Simulation summary

| Compound | Space group | System | Functional | Cell volume per atom [A^3/atom] |
|---|---|---|---|---|
| monoclinic PtAu5 | C2/m | at 4 GPa | EAM (force field) | 17.2 |